DFT results

Compound; System; Functional; Remark; Adsorbate-induced VL shift vs. the surface before adsorption [eV]
dimerized Si(100) (2×1) with a monolayer of Cl, one on each dimer atom; reacted HCOOH (inserted into a surface Si-Si bond), adsorption density 0.85 nm⁻²; r2SCAN on r2SCAN+rVV10 geometries; other products may be lower; -0.43
α-cristobalite SiO2(101) slab with single (Q3) silanols at a coverage of 4.9 nm⁻²; adsorbed product of the step O-H* + SiPh(OMe)3 → O-SiPh(OMe)2* + MeOH, adsorption density 0.61 nm⁻²; r2SCAN on r2SCAN+rVV10 geometries; the product may have lower forms; -0.68
AlN(10-10) fully covered with Al-OH and N-H groups (one OH per top Al, one H per top N); adsorbed product of the step O-H* + Hf(NMe2)4 → O-Hf(NMe2)3* + HNMe2, adsorption density 1.08 nm⁻²; r2SCAN on r2SCAN+rVV10 geometries; "the surface is metastable, as it has a lower form; the product may have lower forms"; 0.24
clean amorphous InGaZnO4 surface; reacted SiH3(NiPr2) (split into C6H16NSi (on Ga and O) and H (on Zn)), adsorption density 0.86 nm⁻²; r2SCAN on r2SCAN+rVV10 geometries; "one small patch, and a learned potential made the glass; other products may be lower"; -1.29
clean (-111) face of ZrO2 in the monoclinic phase; reacted SiHCl3 (split into Cl2HSi (on O and Zr) and Cl (on Zr)), adsorption density 0.75 nm⁻²; r2SCAN on r2SCAN+rVV10 geometries; other products may be lower; 0.01
(0001)-oriented β-Si3N4 with surface concentrations of 6.0 × 10¹⁴ NH2/cm² and 6.0 × 10¹⁴ NH/cm²; intact adsorbed ZnMe2, adsorption density 0.67 nm⁻²; r2SCAN on r2SCAN+rVV10 geometries; -; 0.73
hydroxylated monoclinic HfO2(-111), with 2.3 terminal OH and 2.3 bridging OH per nm²; intact adsorbed trisilylamine, coverage 0.76 per nm²; r2SCAN on r2SCAN+rVV10 geometries; -; 0.19
a-Al2O3 (7.2 OH/nm²); intact adsorbed ClF3, adsorption density 0.90 nm⁻²; r2SCAN on r2SCAN+rVV10 geometries; "one small patch, and a learned potential made the glass; the surface is metastable, as it has a lower form; at best metastable, as a reacted form is lower"; -0.17
bare wurtzite ZnO(10-10) surface; adsorbed product of the step SiMe3(NMe2) → SiMe3* + NMe2*, adsorption density 0.75 nm⁻²; r2SCAN on r2SCAN+rVV10 geometries; the product may have lower forms; -0.65
clean (110) face of TiO2 in the rutile structure; adsorbed product of the step HfCl4 → HfCl3* + Cl*, adsorption density 0.87 nm⁻²; r2SCAN on r2SCAN+rVV10 geometries; the product may have lower forms; 0.47
clean MgO(100) surface; intact adsorbed AlCl3, adsorption density 0.71 nm⁻²; r2SCAN on r2SCAN+rVV10 geometries; -; 1.00